According to PBEsol, Co substituting for Ni (next to 1 Ti and 7 Zn) in TiNi3Zn2 (space group P-3m1) (16.7% Co) has a density of states within about 0.4 eV of the Fermi level of 0.718 states/eV per atom.
At the r2SCAN level, Y₂PdGa₇ (space group P4̄m2, tetragonal) shows a density of states within about 0.4 eV of the Fermi level of 0.278 states/eV per atom.
At the PBEsol level, the neutral Cr vacancy (V_Cr) in Cr₂Pd₉Sb (space group P4/mmm, tetragonal) (supercell size: 24 atoms) shows a density of states within about 0.4 eV of the Fermi level of 1.019 states/eV per atom, a spin polarisation near the Fermi level of 36.63 %, a net spin moment of the cell of 7.65 μB and a largest spin moment on one atom of 2.853 μB.
According to PBEsol, Pt₂BiSbAs₂ (space group P2₁, monoclinic) has a density of states within about 0.4 eV of the Fermi level of 0.194 states/eV per atom and an energy of mixing from PtSbAs and PtBiAs in the P213 structure of 7.383 meV/atom.
At the r2SCAN level, a Sc-on-W substitution (Sc_W) in WGe₂ (space group I4/mmm, tetragonal) (on 1 of 9 sublattice sites) shows a density of states within about 0.4 eV of the Fermi level of 0.261 states/eV per atom.
According to optB88-vdW, BaSrRu₂O₆ (space group Imm2, orthorhombic) has a density of states within about 0.4 eV of the Fermi level of 0.620 states/eV per atom, a spin polarisation near the Fermi level of -5.69 % and a largest spin moment on one atom of 1.009 μB.
According to HSE06, a Co-on-Pd substitution (Co_Pd) (site 1 of 2) in RhPd₃ (space group I4/mmm, tetragonal) (on 1 of 24 sublattice sites) has a density of states within about 0.4 eV of the Fermi level of 0.517 states/eV per atom, a spin polarisation near the Fermi level of -66.60 %, a net spin moment of the cell of 24.46 μB and a largest spin moment on one atom of 2.576 μB.
At the r²SCAN+SOC level, Cd substituting for Al (13-fold site) in Co3CuAl4 (space group P4/mmm) (1 in 16) shows a density of states within about 0.4 eV of the Fermi level of 0.364 states/eV per atom.
According to PBEsol, CsTlTaCl6 (space group P3m1) has a density of states within about 0.4 eV of the Fermi level of 0.740 states/eV per atom, a shear modulus (Hill average) of 5.80 GPa, a Young's modulus (Hill average) of 14.83 GPa, a highest zone-centre vibration of the computed cell of 339.2 cm⁻¹, a Poisson's ratio (Hill average) of 0.278 and a longitudinal speed of sound in a polycrystal of 1.987 km/s.
At the SOGGA level, Y₆C₂NTe₃ (space group C2/m, monoclinic) shows a density of states within about 0.4 eV of the Fermi level of 0.262 states/eV per atom.
According to vdW-DF-cx, HfAu5Ag2 (space group Fmmm) has a density of states within about 0.4 eV of the Fermi level of 0.339 states/eV per atom.
At the r2SCAN level, neutral antisite Rh on the In sublattice (Rh_In) in SrRhZnIn (space group R3m, rhombohedral) (supercell size: 32 atoms) (remark: doubtful: the average over energy may be far from the value at the Fermi level itself, and can even change the other way) shows a density of states within about 0.4 eV of the Fermi level of 0.558 states/eV per atom.
At the OFR2 level, CaZn11 (space group I41/amd) shows a density of states within about 0.4 eV of the Fermi level of 0.195 states/eV per atom.
According to BEEF-vdW, Hf2NbC3 (space group P-3m1) has a density of states within about 0.4 eV of the Fermi level of 0.255 states/eV per atom.
According to HSE06, neutral antisite Al on the Ti sublattice (Al_Ti) (14-fold site) in Ti₆Al₂P (space group P6̄2m, hexagonal) (supercell size: 54 atoms) has a density of states within about 0.4 eV of the Fermi level of 0.543 states/eV per atom.
According to r2SCAN, the neutral Au vacancy (V_Au) (next to 8 Au and 4 Nb) in NbAu₄Ag (space group P4/mmm, tetragonal) (supercell size: 24 atoms) has a density of states within about 0.4 eV of the Fermi level of 0.503 states/eV per atom.
According to r2SCAN, LaPd4Se2 (space group P42/mnm) has a density of states within about 0.4 eV of the Fermi level of 0.465 states/eV per atom.
At the LDA level, Ir substituting for Pt in Ti3Pt (space group Pm-3n) (1 in 8) shows a density of states within about 0.4 eV of the Fermi level of 1.280 states/eV per atom.
At the r2SCAN level, Ga4N2PAs (space group Pm) shows a density of states within about 0.4 eV of the Fermi level of 0.077 states/eV per atom.
At the PBEsol level, Ge substituting for Al (8-fold site) in HfNi4Al3 (space group R-3m) (1 in 12) shows a density of states within about 0.4 eV of the Fermi level of 0.541 states/eV per atom.
According to r²SCAN+D3(BJ), Hf₄Se₇Te (space group P3m1, trigonal) (remark: doubtful: the average over energy may be far from the value at the Fermi level itself, and can even change the other way) has a density of states within about 0.4 eV of the Fermi level of 0.153 states/eV per atom.
According to HSE06, Zr substituting for Hf in HfTaGe (space group I4/mmm) (25% Zr) has a density of states within about 0.4 eV of the Fermi level of 0.360 states/eV per atom.
According to r2SCAN, Au substituting for Ir in LaTa2Ir2 (space group I4/mmm) (1 in 10) has a density of states within about 0.4 eV of the Fermi level of 0.613 states/eV per atom.
According to r2SCAN, Ru substituting for Mo in ZrMo2N3 (space group P63/mcm) (1 in 12) has a density of states within about 0.4 eV of the Fermi level of 0.462 states/eV per atom.